Simulation summary

Crystal  Method  Interface energy [J m-2]
AgZn/SiGe(100) stack  r2SCAN  0.85
HfAl₃/CdTe(001) stack  r2SCAN  0.80
Nb₅Si₃/GaN(0001) stack  r2SCAN  1.89
SrGe/β-Ga₂O₃(100) stack  r2SCAN  -2.08
LaIr₂/GaN(0001̄) stack  r2SCAN  1.34
Mo on Si(110)  r2SCAN  0.51
Hf₂Si/ZnO(0001) stack  r2SCAN  -3.02
NbGe₂/Ge(110) stack  r2SCAN  1.10
ZrGe on BAs(001)  r2SCAN  0.66
PdSn₃/CdTe(001) stack  r2SCAN  0.33
Zr₂Rh/3C-SiC(100) stack  r2SCAN  1.31
ScAs on InAlAs2(001)  r2SCAN  1.22
Lu₃Si₅/CdTe(110) stack  r2SCAN  0.17
TiGa₃/3C-SiC(100) stack  r2SCAN  2.06
ZrGe/4H-SiC(0001) stack  r2SCAN  2.03
HfRh₃/β-Ga₂O₃(100) stack  r2SCAN  0.23